CoSnCl$_{5}$F (space group P1), under an applied pressure of 0.5 GPa; r2SCAN+rVV10; atomic volume 21 Å^3/atom
Co3AgC (space group Pm-3m); r2SCAN; DOS within ~0.2 eV of E$_{F}$ 0.398 states/eV per atom; degree of spin polarisation around E$_{F}$ -31.70 %; largest single-site spin moment (m$_{max}$) 1.698 μB
NiAg$_{2}$ (space group I4/mmm); BEEF-vdW; softest optical mode frequency at q = 0 (negative if unstable) 97.43 cm-1
ScGa$_{2}$Al$_{3}$ (space group P$\bar{4}$m2); r2SCAN+SOC; atomic volume 18 Å^3/atom
Nb4B2SnTe (space group P-6m2), +1.2% uniaxial strain along [11-20]; r2SCAN; softest optical mode frequency at q = 0 (negative if unstable) 87.99 cm-1
NaInSiO4 (space group I-4); r2SCAN (remark: without LO-TO splitting); highest phonon wavenumber at q = 0 (without LO–TO splitting) 899 cm-1
HfNbMo$_{3}$ (space group R3m); r2SCAN; DOS within ~0.2 eV of E$_{F}$ 0.632 states/eV per atom; Drude ħω_p (rms average over x, y and z) 5.622 eV; unscreened plasma energy in the basal plane 5.741 eV; intraband plasma frequency ω$_{p}$ (E ∥ c) 5.375 eV; orientation-averaged ρλ product 9.529 10⁻¹⁶ Ω m²; ρλ figure of merit for basal-plane transport 9.004 10⁻¹⁶ Ω m²
GaIn$_{3}$BAs$_{5}$ (space group Cm); r2SCAN (remark: doubtful: the gap is so narrow that the bands may be inverted); conduction-band effective mass 0.03 m_e
TiRh$_{4}$ (space group I4/mmm), in the CrRh$_{4}$ lattice; HSE06 (remark: without LO-TO splitting); highest phonon wavenumber at q = 0 (without LO–TO splitting) 270 cm-1
CdZn$_{2}$Se$_{2}$Te (space group P3m1); PBEsol; bulk modulus B 53 GPa
Ag2ZnF4 (space group I-4); HSE06; atomic volume 21 Å^3/atom
Ta$_{4}$AlGe (space group I422); HSE06; formation energy from the elements -0.4 eV atom⁻¹